DFT results

Q: What does r2SCAN ΔSCF on r2SCAN+rVV10 geometries give for a C atom (in C7H11NZr; bonded to 3 H and N; one of 2 alike) of the adsorbed product of the step O-H* + O-Zr(C5H5)(NMe2)2* → (O)2Zr(C5H5)(NMe2)* + HNMe2 (earlier: ZrCp(NMe2)3 binds at O-H and loses NMe2 as HNMe2) on monoclinic ZrO2(-111) hydroxylated to 4.5 bridged OH groups/nm² (adsorbed at a surface density of 0.75 × 10¹⁴ per cm²) (remark: its lab check passed, but had no case like this; the product may have lower forms)?
A: The C 1s BE (vs. E_vac of the adsorbate-free surface, one-point calibration to experiment) is 289.91 eV.

Task: estimate the PBEsol ΔSCF on r2SCAN+rVV10 geometries result for a C atom (in a molecule with no bond to the surface; bonded to 3 H and N; one of 8 alike) of intact adsorbed Zr(NMe2)4 on trimethylsilylated α-cristobalite SiO2(101) (2.4 OSiMe3/nm², 2.4 OH/nm²) (adsorbed at a surface density of 0.61 × 10¹⁴ per cm²) (remark: its lab check passed, but had no case like this; one of several forms of this termination).
Answer: C 1s BE (vs. E_vac of the adsorbate-free surface, one-point calibration to experiment) 290.05 eV

Task: estimate the HSE06 ΔSCF on r2SCAN+rVV10 geometries result for a C atom (in a molecule with no bond to the surface; bonded to H, 2 C and Ru; C-C 1.43 to 1.51 Å, C-Ru 2.24 Å; one of 2 alike) of intact adsorbed tricarbonyl(1,3-cyclohexadiene)ruthenium on amorphous Al2O3 with 7.2 OH per nm² (coverage 0.90 per nm²) (remark: its lab check passed, but had no case like this; one small patch, and a learned potential made the glass; the surface is metastable, as it has a lower form).
Answer: C 1s BE (vs. E_vac of the adsorbate-free surface, one-point calibration to experiment) 289.91 eV

Q: What does PBEsol ΔSCF on r2SCAN+rVV10 geometries give for a C atom (bonded to H and 2 C, and to Hf of the surface; one of 3 alike) of intact adsorbed MgCp2 on clean monoclinic HfO2(-111) surface (adsorbed at a surface density of 0.76 × 10¹⁴ per cm²) (remark: its lab check passed, but had no case like this; partly dissociated, with a bond stretched by over 18%)?
A: The C 1s BE (vs. E_vac of the adsorbate-free surface, one-point calibration to experiment) is 289.22 eV.